First-principles data

* Ru (ruthenium) [P6$_{3}$/mmc], Cl-F pair (both atoms off-center substitutionals on Ru sites), supercell size: 96 sites: r2SCAN (remark: the two sharing one site, which wasn't tried, may be lower) Cl–F separation in the most stable configuration found 2.56 Å